DFT results

| Compound | Symmetry | experiment | Method | Result |
|---|---|---|---|---|
| NaC2O2 | P21/c | - | r2SCAN+rVV10 | density 2.22 g/cm³; energy above competing phases 270 meV/atom; cohesive energy 5.54 eV/atom |
| c-Na₃PS₄ | - | density = 2.2 g/cm³ (cubic, approximate value) | optB86b-vdW | density 2.27 g/cm³; energy above competing phases -44 meV/atom |
| SrRh6Bi4 | P-6m2 | - | r²SCAN | density 11.65 g/cm³; energy above competing phases 62 meV/atom; cohesive energy 4.19 eV/atom; states at Fermi level 0.51 per eV per atom |
| LiAg3Te2 | Pc | - | r²SCAN | density 7.17 g/cm³; cohesive energy 2.78 eV/atom |